| Compound | Symmetry | Case | Theory | Remark | Result |
|---|---|---|---|---|---|
| inverse spinel magnesium orthostannate | Imma | point defect Mg_Sn | r²SCAN with HSE06 band edges | further charges may be stable | transition level above valence band (0/-1) 1.58 eV; transition level below conduction band (0/-1) 2.90 eV; transition level above valence band (-1/-2) 2.07 eV; transition level below conduction band (-1/-2) 2.41 eV |
| boron carbide | Cm | point defect S_C, position 2a, x/a = 0.2, y/b = 0, z/c = 0.99 | HSE06 | - | transition level above valence band (+2/0) 1.86 eV; transition level below conduction band (+2/0) 1.93 eV; transition level above valence band (0/-1) 3.09 eV; transition level below conduction band (0/-1) 0.70 eV; transition level above valence band (-1/-2) 3.27 eV; transition level below conduction band (-1/-2) 0.52 eV |
| K2GeAs2 | Ibam | point defect Ni_Ge | r²SCAN+rVV10 with HSE06 band edges | - | transition level above valence band (+1/0) 0.05 eV; transition level below conduction band (+1/0) 1.53 eV; transition level above valence band (0/-1) 0.97 eV; transition level below conduction band (0/-1) 0.60 eV; transition level above valence band (-1/-2) 1.46 eV; transition level below conduction band (-1/-2) 0.12 eV |
| α-quartz silica | - | C_O-Zr_Si associate | PBE0 | C_O–Zr_Si(+2) may not be converged; the host may rearrange around C_O–Zr_Si(+1) | transition level above valence band (+2/+1) 2.82 eV |
| Na2KP3O9 | P-1 | point defect Ca_Na, atomic position 2i: 0.23, 0.93, 0.83 | r²SCAN with HSE06 band edges | - | transition level above valence band (+1/-1) 4.68 eV; transition level below conduction band (+1/-1) 2.48 eV |
| zirconia | Pca21 | point defect Mo_Zr | r²SCAN with HSE06 band edges | - | transition level above valence band (+2/+1) 2.49 eV; transition level below conduction band (+2/+1) 3.01 eV; transition level above valence band (+1/0) 2.73 eV; transition level below conduction band (+1/0) 2.76 eV; transition level above valence band (0/-1) 3.94 eV; transition level below conduction band (0/-1) 1.55 eV |
| CaMgAsO4F | C2/c | point defect Al_Mg | HSE06 | - | transition level above valence band (+1/-1) 5.19 eV; transition level below conduction band (+1/-1) 1.13 eV |
| AlAgSeS | Cc | point defect S_Al | HSE06 | - | transition level above valence band (-2/-3) 2.19 eV; transition level below conduction band (-2/-3) 0.49 eV |